{"formula": "clean (110) facet of Mo", "case": "MoOCl4 adsorbed on a full inhibitor layer of aniline (bound by aniline → C6H6N* + ½ H2; 2.6 per nm²), in-plane cell area 1.54 nm², pressure of the gas 10 Pa", "xc": "transition-state theory on rev-vdW-DF2//r²SCAN+rVV10", "remark": "not checked against measurements; each molecule is taken to wait as the bound ion; the adsorbed precursor is ionized, so this holds only at about one per cell; with estimated vibrations", "log10 of the equilibrium fractional coverage by the intact molecule, ignoring reactions (400 °C)": 0.0}
{"formula": "NdAlO3 with the perovskite structure", "case": "space group R-3c, zero stress, pseudocubic axes with a ≤ b ≤ c", "xc": "DFT (LDA)", "remark": "the same calculation in r2SCAN+rVV10 missed its lab check; functionals give different space groups", "soft-mode frequency along a [cm-1]": 156, "soft-mode frequency along b [cm-1]": 156, "soft-mode frequency along c [cm-1]": 156, "soft-mode share of the ionic permittivity along a": 0.39, "soft-mode share of the ionic permittivity along b": 0.39, "soft-mode share of the ionic permittivity along c": 0.39}
{"formula": "unsupported 5-cation-layer HfO2 (101) slab cleaved from the tetragonal P42/nmc phase", "case": "indices based on a 3.6 × 3.6 × 5.2 Å unit cell, bare surfaces", "xc": "one-shot HSE06 on r²SCAN+rVV10 orbitals and geometries", "remark": "not checked against measurements; it may have no barrier to the lower form; only metastable", "surface energy (mean of both faces) [J/m2]": 1.2, "energy relative to the bulk monoclinic (P21/c) phase [meV per cation]": 491.0}
{"formula": "CuAl2", "sg": "I4/mcm", "case": "isolated 0.57 nm thick (110) slab, ordered chlorine adsorption at 4.9 atoms/nm² on the upper face of a slab of 5 atomic planes, each side ending in Al initially 1.35 Å from the Al plane beneath, conduction along [1-1-1] at 300 K", "xc": "RPBE on rescaled r²SCAN geometries", "remark": "not checked against measurements", "ballistic conductance per width (Fermi level shifted by -0.2 eV) [G₀/nm]": 4.79, "ballistic conductance per width (Fermi level shifted by -0.1 eV) [G₀/nm]": 5.40, "ballistic conductance per width (Fermi level shifted by +0.1 eV) [G₀/nm]": 6.05, "ballistic conductance per width (Fermi level shifted by +0.2 eV) [G₀/nm]": 5.25}
{"formula": "bilayer SnSe2 in the antiparallel AbC CbA configuration", "case": "εxx = εyy = +4%, atomic planes listed from the bottom, A/B/C for anions and a/b/c for cations", "xc": "DFT (LDA)", "remark": "not checked against measurements", "energy relative to AbC AcB stacking [meV per unit cell]": 168.26, "interlayer spacing between the facing atomic planes [Å]": 3.757}
{"formula": "clean Si(111)-2×2 with adatoms", "case": "band of the umbrella of CH3 bonded to Si (one mode per cell) at the reacting site after the step SiH3CH3(g) → SiH2CH3* + H* (at an adatom and the nearest rest atom (bare Si and bare Si)), 1.5 nm² cell", "xc": "DFT-PBEsol", "remark": "not checked against measurements; the product may have lower forms", "infrared intensity (per cell, field normal to the surface) [km/mol]": 1.3}
{"formula": "reaction SiF* → F* + Si* on Si-terminated hexagonal MoSi2(10-11)", "xc": "r²SCAN+rVV10//rev-vdW-DF2", "remark": "the same calculation in rev-vdW-DF2 missed its lab check", "activation barrier from the adsorbed reactant [eV]": 1.22}
{"formula": "Cr + Co system (two neutral atoms in free space)", "case": "lowest-lying state found, measured from the free-atom dissociation limit", "xc": "scalar-relativistic MP2", "remark": "not checked against measurements; far from CCSD(T), as second order isn't enough", "interaction energy (1.1 Å apart) [eV]": 27.14, "interaction energy (1.2 Å apart) [eV]": 12.34, "interaction energy (1.3 Å apart) [eV]": 3.590, "interaction energy (1.4 Å apart) [eV]": 0.366}
{"formula": "decomposition of adsorbed SiH3N(C(CH3)(NCH(CH3)2))(CH(CH3)2) to adsorbed SiH2N(C(CH3)(NCH(CH3)2))(CH(CH3)2) and an adsorbed hydrogen atom on the Co/Si-terminated (100) surface of CoSi", "xc": "rev-vdW-DF2", "remark": "it probably has a faster way to split", "Si-H distance in the transition state (breaking bond) [Å]": 2.06, "magnitude of the transition state's imaginary frequency (rigid slab) [cm-1]": 351, "net Bader charge on the adsorbate in the transition state [e]": -0.25, "zero-point correction to the forward barrier [eV]": -0.06}
{"formula": "In-Ga-Zn oxide (amorphous, 2:1:1 metal atomic ratio)", "case": "O atom (bonded to 1 In, 1 Ga and 2 Zn at 1.88 to 2.40 Å), pristine structure from quench run 3", "xc": "HSE06 on r²SCAN geometries", "remark": "such values missed their lab check; a learned potential made the glass", "quadrupole coupling C_Q of ¹⁷O [MHz]": 3.99}
{"formula": "the reaction Sc(Me-amd)3(g) + 3/2 [AlH(CH3)2]2(g) → Al3Sc(s) + 3 CH3CHNCH3(g) + 3/2 C2H4(g) + 3 HCN(g) + 3 H2(g) + 3 CH4(g)", "case": "Me-amd: N,N'-dimethylacetamidinate", "xc": "r²SCAN+rVV10//rev-vdW-DF2", "remark": "this method missed its lab check, putting depositions too far uphill", "electronic reaction energy [eV]": 9.58, "reaction free energy with each gas at 1 bar (200 °C) [eV]": 1.94, "reaction free energy with each gas at 1 bar (300 °C) [eV]": 0.53, "reaction free energy with each gas at 1 bar (400 °C) [eV]": -0.87}
{"formula": "surface dissociation step CoCl2* + * → CoCl* + Cl* on Al/Co-terminated CoAl(110)", "xc": "harmonic transition-state theory on optB88-vdW//rev-vdW-DF2", "remark": "the same calculation in rev-vdW-DF2 missed its lab check on barriers; it probably has a faster way to split; no saddle was found on the path", "log10 of the forward rate constant in s⁻¹ (200 °C)": 13.0, "log10 of the forward rate constant in s⁻¹ (300 °C)": 13.1, "log10 of the forward rate constant in s⁻¹ (400 °C)": 13.1, "log10 of the reaction probability per collision from the gas (300 °C)": 0.0}
{"formula": "amorphous Al2O3 with 7.2 OH per nm²", "case": "reaction C5H7O2* + H* → Hacac at a full inhibitor layer of acetylacetone (enol) (bound by Hacac + OH* → C5H7O2* + H2O; 3.6 per nm²), 1.11 nm² cell", "xc": "rev-vdW-DF2//r²SCAN+rVV10", "remark": "r2SCAN+rVV10 missed its lab check on layers' densities and losses; one patch of a glass that a learned potential made; the slab has a lower form", "activation barrier [eV]": 1.21, "reaction energy (to the adsorbed products) [eV]": 0.60, "reaction energy (to the separated products) [eV]": 1.03, "desorption energy of the gaseous product [eV]": 0.43}
{"formula": "fragmentation of InF into indium and fluorine atoms in the vapor phase", "xc": "r²SCAN-D4//ωB97X-D3(BJ)", "remark": "not checked against measurements", "bond dissociation energy at 0 K [eV]": 5.39}
{"formula": "solid Al2(C6H11O)2Cl4 (C6H11O has SMILES [O-]C1CCCCC1)", "case": "molecular crystal, space group P-1, 1 formula unit per primitive cell", "xc": "rev-vdW-DF2", "density [g/cm³]": 1.497, "lowest optical phonon wavenumber at Γ [cm-1]": 50}
{"formula": "uncovered (111) face of rhodium", "case": "N atom (in C8H24N4Ta; bonded to 2 C and Ta, and to Rh of the surface; one of 2 alike) of reacted Ta(NMe2)5 (split into C8H24N4Ta (on Rh) and C2H6N (on Rh)), coverage = 1.01/nm2", "xc": "r²SCAN+rVV10", "remark": "other products may be lower", "shortest bond length N-C [Å]": 1.46, "longest bond length N-C [Å]": 1.47, "bond length N-Ta [Å]": 2.34, "bond length N-Rh (to the surface) [Å]": 2.09, "height above the adsorbate-free surface's top heavy atom [Å]": 2.3}
{"formula": "Hf + Ta system (two neutral atoms in free space)", "case": "lowest electronic state found, unrestricted calculation", "xc": "scalar-relativistic r²SCAN", "expectation value of S² (0.9 Å apart)": 0.75, "expectation value of S² (1 Å apart)": 0.75, "expectation value of S² (1.1 Å apart)": 0.75, "expectation value of S² (1.2 Å apart)": 0.76, "expectation value of S² (1.3 Å apart)": 0.75, "expectation value of S² (1.4 Å apart)": 0.75}
{"formula": "corundum-type Ga2O3", "case": "Sb_Ga, neutral defects, 1 × 10²⁰ cm⁻³, directionally averaged", "xc": "HSE06 (partly with r²SCAN force constants) + T-matrix and Boltzmann transport", "remark": "the same calculation in r2SCAN missed its lab check", "lattice thermal conductivity at 200 K [W/(m K)]": 19.5, "lattice thermal conductivity at 400 K [W/(m K)]": 9.43, "lattice thermal conductivity at 600 K [W/(m K)]": 6.42}
{"formula": "RhAl", "sg": "Pm-3m", "case": "diffusion of interstitial nitrogen", "xc": "r²SCAN+rVV10 on rescaled r²SCAN geometries", "remark": "not checked against measurements", "migration barrier for diffusion in three dimensions (without zero-point energy) [eV]": 0.17, "migration barrier for diffusion in three dimensions (with zero-point energy from r2SCAN) [eV]": 0.16}
{"formula": "low quartz (SiO2)", "case": "N_i", "xc": "hybrid DFT (HSE06)", "remark": "a lower state may be missing; the host's gap may be too narrow; this method missed its lab check", "transition level above valence band (+2/+1) [eV]": 1.38, "transition level below conduction band (+2/+1) [eV]": 6.45, "transition level above valence band (+1/0) [eV]": 2.31, "transition level below conduction band (+1/0) [eV]": 5.51, "transition level above valence band (0/-1) [eV]": 4.76, "transition level below conduction band (0/-1) [eV]": 3.06}
{"formula": "gas-phase ion-pair formation e⁻ + CuF(dmap) → Cu(dmap)⁺ + F⁻ + e⁻", "case": "dmap: 1-dimethylamino-2-propoxo", "xc": "ωB97M-V//ωB97X-D3(BJ)", "remark": "not checked against measurements", "thermochemical threshold energy at 0 K [eV]": 8.20}
{"formula": "amorphous Ga-Zn-O with Ga:Zn = 5:1", "case": "Zn atom (bonded to 4 O at 1.92 to 2.08 Å) (the higher in coupling of 2 such), pristine structure from quench run 2", "xc": "HSE06 on r²SCAN geometries", "remark": "such values missed their lab check; a learned potential made the glass", "quadrupole coupling C_Q of ⁶⁷Zn [MHz]": 21.9}
{"formula": "AlN(10-10), with one OH on each top Al and one H on each top N, after adsorbing 8.6 HF per nm²", "case": "0.93 nm² cell", "xc": "r²SCAN+rVV10", "remark": "a rebuilt layer, which a real surface needn't reach; the starting surface has a lower form", "mean Bader charge before the modification (lifted surface N bonded to 1 H of the added atoms) [e]": -2.09, "mean Bader charge after the modification (lifted surface N bonded to 1 H of the added atoms) [e]": -1.30, "mean length of the intact back bonds to Al before the modification (lifted surface N bonded to 1 H of the added atoms) [Å]": 1.897, "mean length of the intact back bonds to Al after the modification (lifted surface N bonded to 1 H of the added atoms) [Å]": 2.013}
{"formula": "antipolar orthorhombic (Pbca) Hf0.5Zr0.5O2 with Sn on 18.8% of the cation sites", "case": "stress-free, one quasi-random Hf13Zr13Sn6O64 cell", "xc": "HSE06 on r²SCAN+rVV10 geometries", "remark": "not checked against measurements", "computed band gap (counting any defect levels) [eV]": 5.1}
{"formula": "W", "sg": "Pm-3n", "case": "O_i, 1 bar O2 atmosphere, in the absence of compound formation", "xc": "RPBE on rescaled r²SCAN geometries", "remark": "the same calculation in r2SCAN missed its lab check on heats of solution", "log10 of the solubility in O atoms per host atom (100 °C)": -6.8, "log10 of the solubility in O atoms per host atom (400 °C)": -6.0, "log10 of the solubility in O atoms per host atom (800 °C)": -5.6}
{"formula": "In-Ga-Zn oxide (amorphous, 1:3:6 metal atomic ratio)", "case": "Ga atom (bonded to 4 O; 3.94 Å from the defect) at an O vacancy holding two H (charge 0; as two H on metals; the missing O was bonded to 1 Ga and 3 Zn; nearest metals Ga at 1.9 Å, Zn at 2.0 Å, Zn at 2.0 Å, Zn at 2.3 Å and Ga at 3.4 Å)", "xc": "DFT (r2SCAN)", "remark": "such values missed their lab check; a learned potential made the glass", "quadrupole coupling C_Q of ⁷¹Ga [MHz]": 17.5, "field-gradient asymmetry η": 0.70}
{"formula": "the gas-phase dissociation MoMeCl4⁺ (rearranged) → MoCl4 + CH3⁺", "xc": "ωB97M-V//ωB97X-D3(BJ)", "remark": "not checked against measurements", "dissociation energy at 0 K [eV]": 2.68}
{"formula": "HfO2 in the tetragonal P42/nmc phase with 6.25% yttrium and 6.25% niobium substitution on the cation sublattice", "case": "0% biaxial strain relative to the polar phase's (001) plane, lowest-energy orientation for this phase, one Hf28Y2Nb2O64 SQS cell", "xc": "r²SCAN+rVV10", "remark": "the tetragonal cell is distorted, and is tetragonal only on average", "effective coordination number of O": 3.1, "mean bond length of O [Å]": 2.120}
{"formula": "F_O defect in amorphous InGaZnO4", "case": "O site with d(O–Ga) = 1.84 Å, d(O–Zn) = 1.96 Å, d(O–In) = 2.19 Å in the defect-free cell", "xc": "HSE06 (relaxed in HSE06)", "remark": "a learned potential made the glass; not checked against measurements; one site in one model", "reaction energy of filling the O vacancy (negative if favourable) (from ½F2, charge 0 when empty and +1 when filled, Fermi level at the conduction band minimum) [eV]": -4.83, "reaction energy of filling the O vacancy (negative if favourable) (from ½F2, charge +2 when empty and +1 when filled, Fermi level at the conduction band minimum) [eV]": -4.25}
{"formula": "H⁺ release from aqueous [Ce(C3H2O4)(H2O)8]⁺ with elimination of H2O to form dissolved [Ce(C3H2O4)(OH)(H2O)6]", "case": "ligand, in any protonation state: malonate", "xc": "r²SCAN-D4/SMD//B3LYP-D4 with no outer waters and a literature proton hydration energy", "remark": "the same calculation in ωB97M-V/SMD missed its lab check; the method's mean absolute error on like measurements is 4.0 log units; Ce's f orbital was held fixed, which can move it by several kJ/mol", "pKa at 25 °C": 10.5}
{"formula": "gallium-doped tetragonal Hf0.5Zr0.5O2 (space group P42/nmc) with Ga on 6.25% of its cation sites and compensating vacancies on 1.56% of its O sites", "case": "0% biaxial strain relative to the polar phase's (001) plane, lowest-energy orientation for this phase, one Hf15Zr15Ga2O63 SQS cell", "xc": "DFT-PBEsol", "remark": "the same calculation in r2SCAN+rVV10 missed its lab check; the tetragonal cell is distorted, and is tetragonal only on average", "mean static permittivity (at fixed strain)": 41.7, "static permittivity normal to the film (at fixed strain, with its fourfold axis in the film's plane)": 50.9, "lowest principal static permittivity (at fixed strain)": 20.0, "middle principal static permittivity (at fixed strain)": 50.1, "highest principal static permittivity (at fixed strain)": 55.0}
{"formula": "amorphous In-Ga-Zn oxide (In:Ga:Zn = 1:2:1)", "case": "Ga atom (with a share of the trapped electrons; neighbours O at 1.84, 1.91 and 1.97 Å; nearest metal In at 2.55 Å; 2.6 Å from the defect) at an O vacancy holding one H (charge -1; as H on metal; the missing O was bonded to 1 In, 1 Ga and 1 Zn; nearest metals In at 2.0 Å, Zn at 2.1 Å, Ga at 2.6 Å, Ga at 3.2 Å and Zn at 3.5 Å)", "xc": "LAK ΔSCF on r²SCAN geometries", "remark": "not checked against measurements; a learned potential made the glass; metals trap two of the electrons, and in HSE06 such forms are almost never as stable as charge +1; includes a lasting rearrangement of the glass; without the cell's charged background, about 0.2 eV higher per unit of positive charge", "core-level Ga 2p binding-energy shift (relative to its element's mean in the defect-free film) [eV]": -0.51}